Computed values

crystal, case, theory, remark, initial-state O 1s binding-energy shift (relative to its element's mean in the defect-free film) [eV], initial-state O 1s binding-energy shift (relative to the same atom without the defect) [eV]
a-InGaZnO₄ (cooling rate 3 K/ps), "O atom (bonded to 3 In and 1 Zn; 2.89 Å from the defect) at interstitial H (charge -1; as H on metal; nearest metals Zn at 1.8 Å, In at 2.0 Å, In at 2.4 Å, Ga at 2.7 Å and Ga at 2.7 Å)", r2SCAN, "not checked against measurements; a learned potential made the glass; usually not the lowest form at this charge; without the cell's charged background, about 0.2 eV higher per unit of positive charge; with the core hole its sign may differ", -0.29, -0.18